compound	space group	method	remark	bulk elastic modulus [GPa]
MgSc2Zr	P4/mmm	SevenNet-l3i5 (machine-learned potential)	doubtful: it relaxed to a cell whose proportions differ from the given one's by over 8%	44